Compound; Symmetry; System; Functional; Remark; Valence band maximum below the vacuum level [eV]
(010)-oriented ordered Hg0.4Zn0.6S0.4Te0.6 surface; Imm2, No. 44; film 8.5 angstroms in thickness; DFT-HSE06; -; 5.2
In2GaTeSe2; -; ultrathin sheet; HSEsol; doubtful; 6.0
(100)-oriented ordered InP0.6As0.4 surface; C2, No. 5; film 18.8 angstroms in thickness; EV93; -; 4.1
(010)-oriented ordered In0.25Al0.75P0.5As0.5 surface; Cm, No. 8; film 6.0 angstroms in thickness; N12-SX; -; 5.7
Sn2Ge2S3Se5; Pm; sheet, 2 layers; rVV10; doubtful; 6.2
CdInSbSe; -; (11-20)-cut slab, film thickness ~9 Å, plane indexed on the ordered lattice, P replacing the outermost Sb atoms; DFT (LDA); -; 5.5
MgAgCl3; P21/m; (001) surface, 17.7 Å film; DFT-PBEsol; -; 6.4
Li2CN2; I4/mmm; (100) surface, 3.7 Å film; DFT (LDA); -; 5.2
SrGeF6; R-3m; (11-20) surface, 10.7 Å film; r2SCAN+rVV10; -; 9.9
RbCoBiCl6 (rubidium cobalt bismuth chloride); P312, No. 149; (11-20) facet, film 6.7 angstroms in thickness; DFT-PBEsol; -; 5.9
(001)-oriented KAsF6 surface; C2/m, No. 12; film 12.6 angstroms in thickness; DFT-PBEsol; -; 9.7
NaAcPb2S4 (sodium actinium lead sulfide); I4/mmm, No. 139; (100) facet, film 8.9 angstroms in thickness; HSEsol; -; 4.8
(100)-oriented ordered In0.6Al0.4P0.4As0.6 surface; Imm2, No. 44; film 8.2 angstroms in thickness; DFT-HSE06; -; 5.6
LiAuH2 (lithium gold hydride); R-3m, No. 166; (11-20) facet, film 4.7 angstroms in thickness; optB86b-vdW; -; 5.3
(10-10)-oriented rhombohedral NaN3 surface; -; film 5.3 angstroms in thickness; rMS-RPBEl; -; 4.0
Li5CuO4 (lithium copper oxide); P-1, No. 2; (100) facet, film 13.2 angstroms in thickness; r2SCAN+D3(BJ); -; 4.5